[r2SCAN] KCo₂In₉ (space group P6/mmm), biaxially strained by -3% in the (101̄0) plane: density of states within about 0.4 eV of the Fermi level = 0.277 states/eV per atom, energy relative to the unstrained cell = 15.44 meV/atom, mean in-plane stress, positive in tension = -3.723 GPa
[PBE] Y₂CoGa₈ (space group P4/mmm), uniaxial strain ε = +2% along [001]: density of states within about 0.4 eV of the Fermi level = 0.369 states/eV per atom, energy relative to the unstrained cell = 2.808 meV/atom, uniaxial stress, positive in tension = 2.450 GPa
[PBEsol] CaW₆O₁₈ (space group P6/mmm): density of states within about 0.4 eV of the Fermi level = 0.178 states/eV per atom
[PBE] LiV2O4 (space group P21/m): density of states within about 0.4 eV of the Fermi level = 0.511 states/eV per atom, spin polarisation near the Fermi level = 90.90 %, largest spin moment on one atom = 1.123 μB
[LDA] NbWTi₂O₈ (space group Immm): density of states within about 0.4 eV of the Fermi level = 0.495 states/eV per atom
[r2SCAN] Sr₃Zr₂S₄Te₃ (space group I4mm) (remark: doubtful): density of states within about 0.4 eV of the Fermi level = 0.189 states/eV per atom
[PBE] ZrTiMo₄N₆ (space group P3̄m1): density of states within about 0.4 eV of the Fermi level = 0.388 states/eV per atom
[vdW-DF-cx] Mn2CoNiP2 (space group P21/m): density of states within about 0.4 eV of the Fermi level = 0.597 states/eV per atom, spin polarisation near the Fermi level = -40.12 %, largest spin moment on one atom = 2.468 μB